Calculated properties

| Crystal | System | Method | Remark | ¹⁷O quadrupolar coupling constant C_Q [MHz] |
|---|---|---|---|---|
| amorphous GaZnO_x (Ga/Zn = 5/1) | O atom (bonded to 4 Ga; 3.88 Å from the defect) at an O vacancy holding two H (charge 0; as two H on metals; the missing O was bonded to 3 Ga; nearest metals Ga at 1.8 Å, Ga at 2.1 Å, Ga at 2.2 Å, Ga at 3.1 Å and Zn at 3.4 Å) | LAK on r2SCAN geometries | such values missed their lab check; a learned potential made the glass | -1.58 |
| amorphous In-Ga-Zn oxide (In:Ga:Zn = 1:4:1) | O atom (bonded to 2 Ga and 2 Zn; 2.59 Å from the defect) at an O vacancy holding one H (charge -1; as H on metal; the missing O was bonded to 2 Ga and 1 Zn; nearest metals Ga at 1.5 Å, Ga at 1.5 Å, Zn at 2.1 Å, Zn at 3.5 Å and Zn at 3.6 Å) | LAK on r2SCAN geometries | such values missed their lab check; a learned potential made the glass; metals trap two of the electrons, and in HSE06 such forms are almost never as stable as charge +1; the sign means little, as η is near 1 | -3.05 |